| Crystal | Symmetry | System | Method | Remark | Isotropic hyperfine parameter A_iso of ¹⁴N [MHz] | ¹⁴N anisotropic hyperfine constant b (A∥ = a + 2b) [MHz] | ¹⁴N nuclear quadrupole coupling constant [MHz] | Asymmetry parameter of the electric-field-gradient (EFG) tensor | Site spin magnetisation (Voronoi-cell integration) [electrons] | Ns↑ − Ns↓ in the atom's PAW sphere [electrons] |
|---|---|---|---|---|---|---|---|---|---|---|
| wurtzite GaN | - | silver dopant on a gallium site, charge -1, spin 1/2, about C3v symmetry, nucleus: N with 3 Ga at 1.88 to 1.90 Å and 1 Ag at 2.20 Å, 3.53 Å from the atom with the most spin, mean of 3 alike | hybrid DFT (HSE06) | - | 3.79 | 3.31 | -1.06 | 0.51 | 0.061 | 0.002 |
| wurtzite AlN | P63mc | Ge on Al's site next to a vacancy of Al, charge +1, spin 3/2, about Cs symmetry, nucleus: N with 3 Al at 1.88 Å, 3.48 Å from the atom with the most spin | hybrid DFT (HSE06) | - | 8.82 | 12.2 | 5.42 | 0.01 | 0.809 | 0.020 |
| cubic BN | - | complex formed by a magnesium dopant on a boron site and a carbon dopant on a nitrogen site, charge +1, spin 1/2, about C1 symmetry, nucleus: N with 3 B at 1.50 to 1.52 Å and 1 Mg at 1.86 Å, 2.91 Å from the atom with the most spin | hybrid DFT (HSE06) | probably depends on the cell's size | 2.51 | 3.83 | -2.52 | 0.13 | 0.063 | 0.002 |